With r2SCAN, we obtain for intermetallic La2RhPtZn4 (Amm2, orthorhombic) a DOS within ~0.4 eV of E_F of 0.443 states/eV per atom. With MACE-MPA-0 (machine-learned potential), we obtain for Ga6AlN7 (R3m) a shear modulus (VRH average) of 98.30 GPa, a VRH Young's modulus of 243.7 GPa, an elastic constant C11 of 322.4 GPa, an elastic constant C12 of 88.68 GPa, an elastic constant C13 of 55.95 GPa and an elastic constant C33 of 357.9 GPa. With HLE17, we obtain for the (100) surface of ordered CsCl0.75Br0.25 (I4/mmm, tetragonal) (7.0 Å film) a conduction band minimum below the vacuum level of 1.22 eV. With optPBE-vdW, we obtain for the (10-11) surface of intermetallic BaMg2Ag2Ga2 (R-3m, rhombohedral) (3.9 Å film) a WF of 3.71 eV. Calculations on Y2Fe2CSi2 (C2/m) with r2SCAN yield a lattice parameter along the a axis of 10.53 Å, a unit cell dimension b of 3.914 Å, a c of 6.733 Å, a volumetric mass density of 5.546 g/cm^3, an average nearest-neighbor distance ⟨d_NN⟩ of 2.140 Å and a lattice angle β of the conventional cell of 129.5 degrees. With HSE06, we obtain for TiVInC (P-3m1) a DOS within ~0.4 eV of E_F of 0.403 states/eV per atom. Calculations on trirutile Ta2VO6 with HSE06 (remark: not the ground state) yield a calculated maximum gap around the Fermi energy of 1.487 eV, a calculated gap between the highest occupied and lowest unoccupied levels of 1.487 eV and a max. atomic spin moment m_s of 2.343 μ_B. With HSE06, we obtain for neutral Ar(i) in Pb2GeBr6 (P-31m, trigonal) (27-atom cell, from the pure elements) (remark: doubtful: it includes the strain energy of another functional's geometry) a formation enthalpy of 1.19 eV. Calculations on intermetallic NbAu6Zn (P4/mmm, tetragonal) with PBEsol yield a calculated E_g of 0.00 eV. Calculations on a neutral Zn vacancy (site 2 of 2) in Hf4CuZn3 (P4/mmm) (32-atom cell) with r2SCAN yield an average outward displacement of the defect's nearest neighbors of -0.076 Å and a largest host-atom relaxation distance of 0.125 Å. Calculations on magnesium acetylide (P42/mnm, tetragonal) with LDA yield a calculated maximum gap around the Fermi energy of 2.459 eV and a calculated gap between the highest occupied and lowest unoccupied levels of 2.459 eV. With EV93, we obtain for Nb(Fe) (8-fold site) in eta-Fe5Si3 (1 in 20) a DOS within ~0.4 eV of E_F of 0.815 states/eV per atom, a spin polarization around the Fermi energy of -46.32 %, a cell spin magnetic moment of 32.81 μ_B and a max. atomic spin moment m_s of 2.173 μ_B. With MS1, we obtain for Al(Si) in Ir2Si (iridium silicide) (Pnma, orthorhombic) (1 in 8) (remark: doubtful: it includes the strain energy of another functional's geometry) a substitution energy of -0.52 eV. Calculations on the (110) surface of intermetallic ScAg4 (I4/m, tetragonal) (9.2 Å film) with SevenNet-0 (machine-learned potential) yield a surface energy γ of 1.05 J/m2. With HSE06, we obtain for In substituting for Al (site 5 of 8) in Al8As7Sb (Cm) (1 in 16) a calculated maximum gap around the Fermi energy of 1.773 eV and a calculated gap between the highest occupied and lowest unoccupied levels of 1.773 eV. With PBEsol, we obtain for Mo(Co) in inverse Heusler Fe2CoGe (1 in 8) a DOS within ~0.4 eV of E_F of 0.685 states/eV per atom, a spin polarization around the Fermi energy of -5.75 %, a cell spin magnetic moment of 37.42 μ_B and a max. atomic spin moment m_s of 2.669 μ_B. With LDA, we obtain for a neutral Nb vacancy in LaNb2Al4 (I4/mmm) (28-atom cell, from the pure elements) (remark: doubtful: it includes the strain energy of another functional's geometry) a formation enthalpy of 2.40 eV. Calculations on Zn(Mn) (site 2 of 3) in intermetallic Mn3Fe2Pd2Ni3 (P4mm, tetragonal) (8.33% Zn) with r2SCAN yield a DOS within ~0.4 eV of E_F of 0.502 states/eV per atom, a spin polarization around the Fermi energy of -47.92 %, a cell spin magnetic moment of 77.39 μ_B and a max. atomic spin moment m_s of 3.833 μ_B. With rev-vdW-DF2, we obtain for intermetallic Ti3MoAl2 (P-3m1, trigonal) a DOS within ~0.4 eV of E_F of 0.609 states/eV per atom. Calculations on intermetallic BaMgIn3 (I4mm, tetragonal) with TASK yield a DOS within ~0.4 eV of E_F of 0.268 states/eV per atom. With SevenNet-l3i5 (machine-learned potential), we obtain for Li6VSbO8 (P2, monoclinic) a K_0 of 79 GPa. Calculations on neutral V(Sr) in Sr2BiF2 (strontium bismuth fluoride) (I4/mmm, tetragonal) (25-atom cell) with OFR2 yield a DOS within ~0.4 eV of E_F of 0.193 states/eV per atom. Calculations on neutral Cu(i) in IrCuB (iridium copper boride) (Fdd2, orthorhombic) (24-atom cell) with HSE06 yield a DOS within ~0.4 eV of E_F of 0.179 states/eV per atom. Calculations on neutral V(Au) in intermetallic La2Rh3Au (R-3m, rhombohedral) (24-atom cell) with OFR2 yield a DOS within ~0.4 eV of E_F of 0.716 states/eV per atom.